Relaxed structures from a DFT study of an O vacancy near the interface of amorphous La2O3 on amorphous HfO2

They can include metastable forms and reference structures, such as a clean host or a free molecule. Learned potentials proposed many of the starting structures, and made any amorphous part.

A periodic cell (Hf40La36O133, charge -2), relaxed in r2SCAN:
209
Lattice="11 0 0 0 11 0 0 0 24.8596" pbc="T T T"
La 1.976 9.139 0.12
La 1.212 4.676 0.344
O 4.409 6.156 0.287
O 8.266 2.156 0.366
Hf 9.666 7.098 0.365
O 0.577 7.357 0.894
La 7.598 10.537 0.934
O 0.711 10.804 0.878
La 4.35 1.938 1.093
O 0.314 2.992 1.503
La 7.571 4.347 1.487
O 8.832 8.49 1.457
O 5.876 8.569 1.591
O 9.522 5.577 1.7
O 2.892 8.527 2.087
O 5.994 0.606 2.25
O 3.67 3.814 2.332
La 4.029 6.004 2.841
La 0.741 0.781 2.977
O 6.361 5.716 3.033
O 3.237 0.844 3.075
La 4.543 9.795 3.262
O 9.466 0.146 3.37
La 0.794 7.966 3.385
La 7.651 7.721 3.459
O 8.151 3.471 3.563
La 10.579 4.261 3.713
O 1.565 5.856 3.774
La 7.544 1.217 4.022
O 0.955 2.57 4.54
La 3.442 2.767 4.522
O 9.711 7.848 4.46
O 6.594 9.467 4.493
O 1.115 10.033 4.492
O 4.266 4.928 5.016
O 3.856 8.212 5.019
O 5.733 2.247 5.243
La 6.579 4.498 5.357
La 9.864 10.083 5.718
O 7.296 6.679 5.816
O 10.017 4.381 5.894
O 8.455 0.906 6.184
La 2.591 6.386 6.31
La 2.664 10.438 6.308
O 0.672 7.693 6.463
La 9.59 6.584 6.626
O 2.834 1.923 6.709
La 5.627 8.208 6.659
La 0.524 2.595 6.936
O 5.052 10.453 7.151
O 0.544 10.89 7.199
La 6.53 1.234 7.437
O 1.701 4.55 7.618
O 9.102 8.837 7.645
O 6.526 3.604 7.809
O 4.37 5.913 7.815
O 3.05 8.678 7.888
La 3.898 3.527 8.274
La 0.649 8.809 8.56
O 9.621 6.071 8.927
O 5.903 8.173 9.144
O 0.62 2.37 9.327
O 4.539 1.499 9.431
O 7.48 0.258 9.491
La 4.37 10.037 9.525
La 7.75 4.808 9.553
La 8.063 8.979 9.721
La 0.538 4.894 9.925
La 3.92 6.623 9.957
O 1.635 7.104 10.018
O 2.052 10.377 10.009
La 9.837 1.019 10.18
O 2.913 4.192 10.357
O 10.259 9.633 10.395
O 9.317 3.476 10.513
La 2.273 1.439 10.876
O 5.918 4.2 11.012
La 6.152 1.749 11.244
O 3.811 8.492 11.536
O 7.863 5.985 11.727
La 1.306 8.886 11.782
O 8.461 1.232 12.095
O 0.156 1.355 12.249
O 4.397 5.899 12.349
O 7.727 9.588 12.316
O 0.835 4.659 12.42
O 10.79 7.146 12.38
Hf 6.357 5.155 12.747
La 3.096 3.991 12.773
La 9.659 3.272 12.877
La 8.668 7.694 13.112
O 2.136 10.854 13.148
O 7.241 3.374 13.29
Hf 4.214 7.704 13.317
O 6.167 0.797 13.55
Hf 8.144 0.041 13.602
O 2.208 7.531 13.627
Hf 4.079 0.355 13.658
O 6.224 7.207 13.652
Hf 0.725 6.189 13.826
O 9.945 9.88 14.14
Hf 0.51 0.612 14.169
O 4.438 9.447 14.391
O 9.628 1.506 14.546
O 5.218 4.389 14.454
O 1.311 2.344 14.665
O 10.591 4.583 14.756
O 7.899 5.862 14.85
Hf 6.244 2.481 14.85
O 2.363 5.071 14.91
O 4.205 1.879 14.963
O 10.319 7.242 15.045
O 4.439 7.045 15.462
O 7.679 8.934 15.452
O 7.507 0.759 15.666
Hf 6.531 7.119 15.722
O 8.092 3.343 16.043
Hf 1.117 3.76 16.027
O 2.662 10.824 15.97
Hf 4.12 4.892 16.093
Hf 9.741 8.927 16.068
O 10.977 0.026 16.23
Hf 9.356 5.418 16.165
Hf 3.938 9.129 16.374
O 5.122 10.987 16.531
Hf 9.289 1.425 16.648
O 5.444 2.986 16.806
O 2.934 3.395 16.82
O 0.37 5.673 16.934
Hf 6.847 10.236 17.022
Hf 3.754 1.483 17.078
O 8.722 7.179 17.091
O 10.678 2.891 17.187
O 5.925 5.56 17.186
O 2.235 8.345 17.192
O 5.747 8.436 17.202
O 8.839 10.421 17.456
O 3.327 6.011 17.637
Hf 1.448 10.326 17.579
Hf 7.092 3.615 17.82
O 10.861 8.903 17.761
O 1.859 1.361 18.065
O 8.727 4.855 18.064
O 7.911 1.798 18.197
Hf 1.426 6.647 18.293
O 3.482 10.257 18.303
Hf 4.84 6.248 18.939
O 1.435 4.471 18.989
O 6.265 10.295 18.988
O 4.622 1.676 19.118
O 10.118 1.03 19.162
Hf 0.578 2.602 19.166
Hf 8.888 6.504 19.18
O 8.481 8.492 19.257
Hf 9.854 9.993 19.349
O 6.849 6.509 19.626
O 0.931 10.281 19.604
O 10.854 6.941 19.672
O 7.022 3.409 19.843
O 4.457 4.562 19.827
Hf 4.483 10.786 19.927
O 2.691 6.644 20.088
O 4.779 7.921 20.085
Hf 6.683 8.609 20.158
Hf 8.439 1.852 20.342
O 9.935 3.291 20.319
Hf 5.258 2.827 20.76
Hf 2.428 4.667 20.802
O 8.482 10.739 20.808
O 1.714 2.594 20.852
O 3.167 9.645 21.19
O 9.063 5.843 21.304
O 10.341 9.095 21.275
O 5.746 9.942 21.413
O 0.646 5.187 21.504
Hf 1.232 9.924 21.505
O 6.708 1.676 21.627
O 4.125 1.051 21.651
Hf 3.615 7.63 21.844
O 7.559 7.928 21.818
Hf 10.817 7.002 21.945
O 3.733 3.497 22.005
Hf 10.109 4.021 22.28
O 6.125 4.229 22.301
O 9.087 2.175 22.419
Hf 7.358 5.929 22.512
O 1.54 8.096 22.451
Hf 8.566 9.546 22.549
O 2.989 5.83 22.581
O 1.076 0.437 22.691
O 5.379 6.673 22.689
Hf 2.481 2.009 22.803
Hf 4.985 10.693 23.12
O 0.643 3.114 23.373
O 8.399 4.378 23.436
O 9.698 8.055 23.39
Hf 7.251 2.554 23.489
Hf 4.508 4.761 23.601
O 10.623 5.728 23.672
O 4.111 8.801 23.66
O 6.694 9.419 23.848
O 9.077 10.71 23.988
O 3.353 0.564 24.118
O 6.051 0.972 24.186
O 3.073 3.378 24.352
O 7.413 6.603 24.464
La 10.475 1.419 24.576
Hf 5.686 7.735 24.665
O 5.849 3.622 24.767

A periodic cell (Hf40La36O133, charge -1, net moment 1 μB), relaxed in r2SCAN:
209
Lattice="11 0 0 0 11 0 0 0 24.8596" pbc="T T T"
La 1.978 9.144 0.111
La 1.212 4.681 0.333
O 4.416 6.158 0.286
O 8.271 2.162 0.365
Hf 9.67 7.104 0.358
O 0.584 7.355 0.882
La 7.602 10.539 0.925
O 0.714 10.807 0.877
La 4.357 1.937 1.093
O 0.317 3 1.503
La 7.577 4.351 1.481
O 8.846 8.499 1.455
O 5.889 8.571 1.585
O 9.518 5.593 1.706
O 2.896 8.531 2.081
O 6.003 0.602 2.257
O 3.688 3.807 2.341
La 4.032 5.998 2.836
La 0.75 0.783 2.975
O 6.367 5.715 3.044
O 3.243 0.839 3.088
La 4.55 9.79 3.252
O 9.476 0.144 3.385
La 7.67 7.715 3.446
La 0.798 7.966 3.367
O 8.157 3.475 3.561
La 10.59 4.264 3.707
O 1.571 5.861 3.776
La 7.559 1.227 4.015
O 0.965 2.571 4.545
La 3.45 2.762 4.526
O 9.722 7.845 4.466
O 6.592 9.436 4.512
O 1.112 10.03 4.492
O 4.27 4.933 5.019
O 3.85 8.226 5.032
O 5.749 2.249 5.252
La 6.582 4.504 5.337
La 9.872 10.079 5.71
O 7.31 6.668 5.822
O 10.028 4.375 5.895
O 8.466 0.909 6.189
La 2.598 6.379 6.312
La 2.663 10.43 6.293
O 0.682 7.689 6.484
La 9.602 6.576 6.625
La 5.649 8.217 6.624
O 2.838 1.92 6.721
La 0.52 2.596 6.932
O 5.057 10.455 7.162
O 0.554 10.881 7.206
La 6.546 1.231 7.423
O 1.691 4.545 7.638
O 9.106 8.836 7.652
O 4.358 5.882 7.835
O 6.504 3.574 7.866
O 3.061 8.683 7.904
La 3.893 3.506 8.282
La 0.648 8.815 8.562
O 9.617 6.059 8.934
O 5.912 8.158 9.132
O 0.598 2.369 9.346
O 7.451 0.263 9.509
O 4.488 1.464 9.507
La 4.373 10.015 9.491
La 7.733 4.82 9.554
La 8.061 8.967 9.709
La 0.543 4.904 9.924
La 3.927 6.625 9.951
O 1.645 7.098 10.026
O 2.068 10.357 10.029
La 9.796 1.014 10.181
O 2.908 4.162 10.371
O 10.252 9.63 10.407
O 9.255 3.444 10.518
La 2.217 1.421 10.854
O 5.921 4.141 11.068
La 6.159 1.758 11.262
O 3.842 8.512 11.544
O 7.854 5.979 11.725
La 1.308 8.871 11.786
O 8.43 1.217 12.113
O 0.126 1.358 12.242
O 4.416 5.895 12.339
O 7.691 9.582 12.323
O 0.874 4.648 12.425
O 10.791 7.121 12.374
La 3.118 3.982 12.766
Hf 6.37 5.157 12.78
La 9.652 3.264 12.879
La 8.67 7.693 13.1
O 2.117 10.852 13.144
O 7.229 3.35 13.32
Hf 4.222 7.696 13.316
Hf 8.112 0.021 13.614
O 6.112 0.808 13.573
O 2.216 7.514 13.617
O 6.229 7.207 13.659
Hf 4.024 0.359 13.804
Hf 0.727 6.181 13.83
O 9.921 9.883 14.131
Hf 0.484 0.607 14.162
O 4.438 9.432 14.398
O 5.224 4.389 14.464
O 9.615 1.511 14.551
O 1.314 2.329 14.655
O 10.589 4.576 14.746
O 7.898 5.849 14.831
Hf 6.277 2.486 14.9
O 2.373 5.057 14.899
O 4.193 1.947 14.974
O 10.313 7.243 15.036
O 7.666 8.953 15.44
O 4.447 7.047 15.468
O 7.503 0.775 15.665
Hf 6.546 7.122 15.729
O 2.678 10.833 15.919
Hf 1.121 3.747 16.013
O 8.073 3.344 16.051
Hf 4.123 4.897 16.102
Hf 9.727 8.926 16.063
O 10.979 0.028 16.217
Hf 9.36 5.422 16.157
Hf 3.941 9.113 16.382
O 5.121 0.007 16.488
Hf 9.29 1.431 16.662
O 5.449 2.994 16.828
O 2.93 3.41 16.838
O 0.375 5.675 16.915
Hf 6.838 10.25 17.022
Hf 3.759 1.501 17.107
O 8.693 7.182 17.065
O 10.675 2.901 17.177
O 5.929 5.565 17.19
O 2.234 8.353 17.188
O 5.75 8.447 17.202
O 8.832 10.425 17.441
O 3.331 6.021 17.634
Hf 1.449 10.333 17.557
O 10.856 8.909 17.743
Hf 7.094 3.637 17.846
O 1.857 1.366 18.043
O 8.739 4.864 18.061
O 7.901 1.806 18.198
Hf 1.424 6.634 18.293
O 3.489 10.285 18.271
Hf 4.836 6.25 18.948
O 1.429 4.484 18.988
O 6.258 10.306 18.98
O 10.116 1.034 19.13
O 4.618 1.681 19.117
Hf 0.577 2.611 19.163
Hf 8.886 6.508 19.186
O 8.48 8.495 19.239
Hf 9.856 9.996 19.335
O 6.847 6.509 19.627
O 0.934 10.286 19.581
O 10.855 6.945 19.661
O 4.46 4.557 19.824
O 7.03 3.415 19.857
Hf 4.477 10.786 19.927
O 2.703 6.641 20.083
O 4.78 7.933 20.078
Hf 6.685 8.616 20.151
Hf 8.44 1.849 20.344
O 9.941 3.287 20.314
O 1.72 2.595 20.84
Hf 5.258 2.829 20.77
Hf 2.43 4.669 20.805
O 8.485 10.742 20.794
O 3.164 9.645 21.169
O 9.063 5.847 21.293
O 10.342 9.098 21.259
O 5.745 9.948 21.404
O 0.646 5.191 21.499
Hf 1.231 9.928 21.488
O 4.125 1.052 21.645
O 6.708 1.672 21.63
Hf 3.616 7.634 21.842
O 7.563 7.932 21.808
Hf 10.82 7.007 21.941
O 3.732 3.498 22.008
Hf 10.11 4.024 22.275
O 6.122 4.229 22.301
O 9.089 2.179 22.414
O 1.542 8.103 22.439
Hf 7.358 5.932 22.505
Hf 8.571 9.551 22.542
O 2.99 5.833 22.58
O 1.08 0.436 22.682
O 5.381 6.676 22.684
Hf 2.481 2.008 22.803
Hf 4.993 10.699 23.117
O 0.646 3.116 23.364
O 8.398 4.381 23.428
O 9.705 8.065 23.383
Hf 7.254 2.556 23.489
Hf 4.509 4.762 23.605
O 10.62 5.731 23.665
O 4.114 8.807 23.651
O 6.698 9.423 23.838
O 9.078 10.719 23.978
O 3.358 0.567 24.114
O 6.054 0.975 24.191
O 3.075 3.379 24.355
O 7.419 6.611 24.456
La 10.478 1.422 24.573
Hf 5.689 7.739 24.658
O 5.853 3.624 24.767

A periodic cell (Hf40La36O133, charge +2), relaxed in r2SCAN:
209
Lattice="11 0 0 0 11 0 0 0 24.8596" pbc="T T T"
La 1.977 9.275 0.035
O 4.423 6.197 0.295
Hf 9.64 7.169 0.282
O 8.259 2.217 0.357
La 1.121 4.819 0.423
O 0.538 7.525 0.771
La 7.61 10.575 0.885
O 0.727 10.892 0.899
La 4.466 1.971 1.125
La 7.558 4.44 1.386
O 8.837 8.539 1.437
O 5.9 8.639 1.548
O 0.316 2.982 1.56
O 9.589 5.587 1.558
O 2.888 8.645 2.042
O 6.083 0.6 2.319
O 4.39 3.728 2.567
La 4.051 6.001 2.768
O 1.573 5.669 2.909
La 0.854 0.796 3
O 6.459 5.886 3.013
O 3.323 0.877 3.19
La 0.85 7.925 3.202
La 4.583 9.815 3.227
O 9.536 0.17 3.405
La 7.762 7.834 3.434
O 8.16 3.543 3.472
La 10.621 4.219 3.598
La 7.661 1.283 4.011
O 9.839 7.758 4.418
O 1.168 9.966 4.473
O 1.106 2.616 4.561
La 3.576 2.769 4.63
O 6.721 9.541 4.638
La 6.586 4.639 5.026
O 4.194 5.093 5.023
O 3.98 8.298 5.047
O 5.915 2.383 5.446
La 9.974 10.049 5.662
O 7.37 6.657 5.826
O 10.131 4.347 5.852
O 8.731 0.98 6.189
La 2.728 10.38 6.274
O 0.807 7.523 6.521
La 2.819 6.384 6.585
La 9.685 6.51 6.603
La 5.804 8.324 6.56
O 2.914 1.855 6.824
La 0.542 2.615 6.904
O 0.658 10.753 7.199
O 5.104 10.482 7.295
La 6.778 1.109 7.373
O 9.169 8.79 7.627
O 1.755 4.509 7.765
O 3.202 8.514 7.9
O 4.533 5.531 8.077
La 3.953 3.304 8.474
La 0.712 8.757 8.536
O 6.434 2.967 8.705
O 9.644 5.995 8.951
O 5.976 8.038 9.179
O 0.459 2.302 9.348
O 7.509 0.132 9.518
La 4.433 9.919 9.535
La 7.673 4.862 9.578
La 8.141 8.795 9.695
La 0.616 4.926 9.943
O 2.115 10.273 9.987
La 4.101 6.546 10.064
O 1.776 7.027 10.063
La 9.743 0.887 10.18
O 4.362 1.232 10.206
O 10.313 9.534 10.408
O 2.822 3.835 10.511
O 8.924 3.274 10.587
La 2.057 1.384 10.777
La 6.455 1.945 11.054
O 5.79 4.273 11.127
O 3.904 8.533 11.623
O 7.826 5.991 11.698
La 1.337 8.82 11.763
O 8.432 1.131 12.156
O 0.107 1.27 12.262
O 7.675 9.507 12.29
O 10.828 7.09 12.359
O 0.931 4.651 12.468
O 4.292 5.861 12.458
Hf 6.346 5.199 12.837
La 9.647 3.208 12.887
La 3.089 3.878 12.881
O 2.323 0.045 13.066
La 8.692 7.652 13.075
O 7.186 3.323 13.256
Hf 4.177 7.659 13.39
O 5.966 0.743 13.475
Hf 8.03 10.921 13.606
O 6.193 7.216 13.667
O 2.163 7.608 13.714
Hf 0.723 6.19 13.872
O 9.889 9.878 14.147
Hf 3.972 0.237 14.2
Hf 0.485 0.606 14.191
O 4.138 2.195 14.507
O 5.299 4.474 14.524
O 4.522 9.336 14.525
O 9.644 1.514 14.56
O 1.284 2.353 14.633
O 10.562 4.569 14.731
Hf 6.227 2.476 14.819
O 7.867 5.848 14.77
O 2.371 5.056 14.893
O 10.268 7.23 15.026
O 7.587 9.029 15.381
O 4.422 7.021 15.535
O 7.455 0.833 15.571
Hf 6.556 7.153 15.735
O 2.597 10.754 15.783
O 8.056 3.385 16.022
Hf 1.08 3.755 16.027
Hf 9.636 8.91 16.049
Hf 4.13 4.89 16.128
Hf 9.304 5.399 16.126
O 10.964 0.092 16.234
O 5.011 0.215 16.277
Hf 3.88 8.992 16.454
Hf 9.264 1.456 16.645
O 5.389 2.97 16.76
O 2.906 3.385 16.823
O 0.336 5.663 16.891
O 8.555 7.18 16.978
Hf 6.75 10.38 16.967
O 10.643 2.914 17.178
O 5.901 5.556 17.227
O 5.734 8.53 17.182
Hf 3.743 1.57 17.308
O 2.171 8.331 17.259
O 8.739 10.438 17.371
Hf 1.393 10.341 17.542
O 3.313 6.004 17.645
O 10.781 8.959 17.703
Hf 7.049 3.644 17.808
O 1.817 1.371 18.046
O 8.691 4.875 18.047
O 7.802 1.784 18.129
O 3.491 10.361 18.173
Hf 1.387 6.566 18.319
O 6.181 10.372 18.917
O 1.404 4.476 18.982
Hf 4.794 6.224 18.99
O 10.034 1.058 19.078
O 4.562 1.711 19.143
Hf 0.521 2.623 19.189
Hf 8.831 6.502 19.195
O 8.439 8.491 19.178
Hf 9.794 10.013 19.296
O 0.877 10.335 19.538
O 6.799 6.514 19.647
O 10.814 6.956 19.624
O 6.977 3.393 19.823
O 4.394 4.526 19.846
O 4.737 7.971 20.027
Hf 4.416 10.779 19.951
O 2.692 6.622 20.085
Hf 6.648 8.652 20.095
Hf 8.388 1.863 20.325
O 9.894 3.304 20.294
O 8.404 10.749 20.733
Hf 5.231 2.856 20.832
Hf 2.394 4.662 20.842
O 1.675 2.603 20.856
O 3.092 9.644 21.086
O 10.297 9.139 21.206
O 9.022 5.873 21.256
O 5.697 9.973 21.365
O 0.598 5.21 21.46
Hf 1.174 9.965 21.458
O 4.088 1.062 21.633
O 6.671 1.669 21.648
Hf 3.577 7.658 21.821
O 7.511 7.974 21.754
Hf 10.788 7.035 21.907
O 3.685 3.497 22.072
Hf 10.091 4.045 22.271
O 6.078 4.263 22.259
O 9.06 2.201 22.381
O 1.501 8.143 22.402
Hf 7.312 5.972 22.461
Hf 8.522 9.594 22.504
O 2.953 5.859 22.575
O 1.085 0.425 22.721
O 5.338 6.714 22.666
Hf 2.432 2.043 22.877
Hf 4.998 10.759 23.105
O 9.638 8.088 23.308
O 0.623 3.14 23.371
O 8.364 4.419 23.396
Hf 7.256 2.585 23.475
Hf 4.464 4.791 23.624
O 10.592 5.782 23.621
O 4.102 8.867 23.604
O 6.691 9.469 23.794
O 9.084 10.751 23.936
O 3.373 0.615 24.122
O 6.062 1.002 24.219
O 7.39 6.656 24.418
O 3.051 3.46 24.468
La 10.463 1.467 24.61
Hf 5.672 7.793 24.623
O 5.856 3.66 24.711

A periodic cell (Hf40La36O133), relaxed in r2SCAN:
209
Lattice="11 0 0 0 11 0 0 0 24.8596" pbc="T T T"
La 1.96 9.26 0.053
O 4.431 6.197 0.307
Hf 9.638 7.165 0.308
O 8.255 2.219 0.358
La 1.145 4.82 0.439
O 0.535 7.509 0.822
La 7.614 10.597 0.906
O 0.707 10.892 0.884
La 4.451 1.968 1.116
La 7.543 4.412 1.406
O 8.823 8.553 1.432
O 0.304 2.995 1.545
O 9.548 5.601 1.606
O 5.891 8.615 1.577
O 2.881 8.64 2.041
O 6.061 0.603 2.323
O 4.342 3.738 2.532
La 4.063 6.023 2.792
O 1.577 5.642 2.944
La 0.817 0.782 2.991
O 6.452 5.849 3.029
O 3.292 0.875 3.154
La 4.574 9.806 3.23
La 0.874 7.899 3.265
O 9.499 0.185 3.415
La 7.756 7.804 3.424
O 8.125 3.498 3.489
La 10.585 4.207 3.606
La 7.604 1.244 4.073
O 9.833 7.768 4.413
O 1.057 2.604 4.528
O 1.149 9.965 4.458
La 3.531 2.777 4.589
O 6.692 9.504 4.586
O 4.206 5.067 5.02
O 3.949 8.205 4.972
La 6.585 4.609 5.063
O 5.856 2.379 5.467
La 9.945 10.035 5.681
O 10.075 4.327 5.843
O 7.376 6.649 5.799
O 8.646 0.931 6.231
La 2.71 10.378 6.257
O 0.788 7.525 6.487
La 5.774 8.264 6.547
La 2.792 6.367 6.567
La 9.672 6.5 6.612
O 2.868 1.813 6.719
La 0.528 2.572 6.895
O 5.103 10.416 7.187
O 0.641 10.74 7.185
La 6.695 1.116 7.462
O 9.176 8.78 7.615
O 1.744 4.459 7.671
O 3.174 8.522 7.847
O 4.493 5.562 8.039
La 3.91 3.288 8.383
La 0.696 8.737 8.548
O 6.52 3.041 8.708
O 9.654 6.023 8.934
O 5.996 8.022 9.118
O 0.558 2.276 9.314
O 7.461 0.091 9.526
La 4.422 9.856 9.466
O 4.359 1.232 9.698
La 7.734 4.835 9.656
La 8.137 8.842 9.694
La 0.571 4.827 9.943
O 1.757 6.988 10.022
O 2.139 10.206 10.005
La 4.045 6.47 10.082
La 9.738 0.985 10.19
O 10.306 9.611 10.378
O 2.893 3.922 10.459
O 9.303 3.477 10.581
La 2.153 1.302 10.833
La 6.166 1.865 11.162
O 5.85 4.203 11.197
O 3.929 8.495 11.585
O 7.858 5.957 11.785
La 1.336 8.805 11.775
O 8.36 1.234 12.096
O 0.077 1.327 12.243
O 7.686 9.567 12.319
O 10.794 7.104 12.381
O 0.92 4.652 12.461
O 4.357 5.859 12.462
La 9.643 3.266 12.904
La 3.108 3.872 12.856
Hf 6.363 5.175 12.895
La 8.672 7.696 13.12
O 2.096 10.816 13.139
O 7.21 3.335 13.359
Hf 4.21 7.682 13.38
Hf 8.047 0.025 13.592
O 6.026 0.793 13.563
O 6.221 7.222 13.701
O 2.197 7.536 13.657
Hf 0.728 6.179 13.856
Hf 3.953 0.354 13.968
Hf 0.444 0.584 14.149
O 9.883 9.896 14.134
O 4.427 9.427 14.44
O 9.586 1.51 14.544
O 5.234 4.395 14.532
O 1.297 2.323 14.639
O 10.579 4.582 14.757
O 7.875 5.841 14.84
Hf 6.266 2.479 14.931
O 2.37 5.054 14.922
O 4.149 2.029 14.97
O 10.29 7.252 15.046
O 7.635 8.986 15.446
O 4.446 7.06 15.52
O 7.476 0.804 15.651
Hf 6.559 7.144 15.776
O 2.668 10.861 15.877
Hf 1.106 3.734 16.015
O 8.063 3.357 16.065
Hf 4.112 4.912 16.147
Hf 9.696 8.949 16.061
O 10.964 0.051 16.211
Hf 9.351 5.431 16.169
O 5.098 0.057 16.441
Hf 3.932 9.11 16.42
Hf 9.271 1.46 16.655
O 5.435 3 16.855
O 2.908 3.434 16.877
O 0.365 5.684 16.915
O 8.635 7.194 17.049
Hf 6.813 10.298 17.027
Hf 3.746 1.536 17.154
O 10.654 2.922 17.183
O 5.917 5.579 17.233
O 2.216 8.379 17.205
O 5.745 8.484 17.232
O 8.81 10.461 17.427
Hf 1.427 10.358 17.544
O 3.321 6.048 17.66
O 10.829 8.941 17.733
Hf 7.082 3.661 17.863
O 1.831 1.392 18.035
O 8.727 4.889 18.074
O 7.882 1.822 18.197
O 3.481 10.343 18.244
Hf 1.405 6.635 18.308
O 1.41 4.517 19.007
Hf 4.817 6.266 18.985
O 6.227 10.359 18.974
O 10.098 1.065 19.146
O 4.583 1.717 19.129
Hf 0.56 2.643 19.183
Hf 8.861 6.536 19.199
O 8.453 8.523 19.217
Hf 9.835 10.025 19.323
O 0.919 10.32 19.558
O 6.826 6.529 19.665
O 10.833 6.981 19.654
O 7.005 3.426 19.865
O 4.422 4.572 19.854
Hf 4.449 10.821 19.937
O 2.692 6.666 20.097
O 4.759 7.974 20.071
Hf 6.664 8.659 20.141
Hf 8.424 1.877 20.345
O 9.925 3.324 20.314
Hf 5.229 2.858 20.799
Hf 2.409 4.697 20.834
O 8.447 10.769 20.772
O 1.702 2.627 20.858
O 3.136 9.68 21.148
O 10.325 9.15 21.239
O 9.046 5.889 21.284
O 5.721 9.986 21.399
O 0.622 5.235 21.494
Hf 1.208 9.981 21.474
O 6.685 1.69 21.644
O 4.106 1.089 21.651
Hf 3.594 7.677 21.839
O 7.54 7.98 21.796
Hf 10.804 7.054 21.929
O 3.701 3.523 22.061
Hf 10.105 4.065 22.28
O 6.091 4.273 22.274
O 9.077 2.217 22.405
O 1.521 8.158 22.428
Hf 7.327 5.971 22.474
Hf 8.545 9.605 22.527
O 2.97 5.878 22.588
O 1.082 0.461 22.709
O 5.356 6.726 22.685
Hf 2.448 2.064 22.864
Hf 4.988 10.756 23.114
O 9.675 8.114 23.346
O 0.637 3.16 23.374
O 8.375 4.425 23.41
Hf 7.25 2.595 23.468
Hf 4.477 4.802 23.62
O 4.108 8.865 23.641
O 10.601 5.793 23.654
O 6.697 9.473 23.828
O 9.083 10.769 23.959
O 3.359 0.619 24.125
O 6.058 1.008 24.215
O 7.404 6.655 24.433
O 3.058 3.465 24.457
La 10.464 1.49 24.594
Hf 5.685 7.795 24.639
O 5.855 3.659 24.717
